DFT results

CoFe₃Ni₂ [Pmmm, #47] by MEAM (force field) (remark: without LO-TO splitting) -> maximum zone-center phonon frequency (no LO-TO splitting) 272 1/cm
D03 Fe₃Ga [Fm3̄m, #225], at 4 GPa by HISS (remark: doubtful: the result may have an error that comes from the set-up or the analysis; without LO-TO splitting) -> maximum zone-center phonon frequency (no LO-TO splitting) 216 1/cm
BaSbAs [Amm2], at 3 GPa by HSE06 -> volume per atom 30 A^3/atom
Ca4GeTe5 [I4] by PET-OMAD-S (machine-learned potential) -> lowest optical-branch frequency at the BZ center (negative for an imaginary mode) 56.03 1/cm, direction-averaged lattice contribution to the thermal conductivity at 300 K 3.100 W/mK, κph(300 K) perpendicular to the c axis 2.994 W/mK, κph ∥ c at 300 K 3.313 W/mK, lattice thermal conductivity (κxx + κyy + κzz)/3 at 300 K with one isotope per element 3.154 W/mK
KLaSSe₂Sr [Cmcm, #63] by HSE06 (remark: without LO-TO splitting) -> maximum zone-center phonon frequency (no LO-TO splitting) 248 1/cm
Pb₄SSe₂Te [R3m, #160] by PET-MAD-S 1.6 (machine-learned potential) -> lowest optical-branch frequency at the BZ center (negative for an imaginary mode) 31.52 1/cm
AlAs₂Ga₂InN₂ [Pm, #6], at 4 GPa by PBEsol -> near-Fermi-level density of states (DOS, window half-width ≈ 0.2 eV) 0.174 states/eV per atom
3C-AlN, uniaxially strained by -1.5% along [111] by PBEsol -> ΔE vs. the undeformed cell 3.115 meV atom⁻¹, uniaxial stress σ (positive in tension) -6.258 GPa
K₂MgNa₂P₄Zn₃ [Fmm2, #42] by HSE06 -> electron effective mass m* 0.17 m_e
AgInS₃Zn [Cm, #8], with the lattice vectors of AgCdInS₃ by optB88-vdW+U -> theoretical minimum direct band gap 0.308 eV
HgMn₃Se₃Te [P3m1, #156] by PBEsol (remark: not the ground state) -> second-order elastic constant C44 11.36 GPa, largest local spin magnetic moment μ_spin 4.397 μ_B, Poisson's ratio νH in the Hill approximation 0.383, vL (polycrystal) 3.327 km s⁻¹, vt (polycrystal) 1.447 km s⁻¹, θD from the mean sound velocity 162.6 K
AgSn [Amm2] by PBEsol -> volume per atom 22 A^3/atom
AgMg₂Sb [Fm3̄m, #225] by LDA -> G_Hill 22.84 GPa, E_Hill 61.13 GPa, second-order elastic constant C11 100.0 GPa, second-order elastic constant C12 44.42 GPa, second-order elastic constant C44 20.03 GPa, Poisson's ratio νH in the Hill approximation 0.338
Fe₂Gd [Fd3̄m, #227] by PBEsol+DMFT (remark: not the ground state) -> maximum PM-phase persistent d-shell moment 1.194 μ_B, instantaneous d-shell moment (maximum over sites) 2.107 μ_B, quasiparticle mass enhancement 2.610
Ba₂LuO₆P [Fm3̄m, #225] by PBEsol -> bulk modulus 170 GPa
NiPd₂Pt₃Sb₆ [R3̄, #148] by PBEsol -> bulk modulus 131 GPa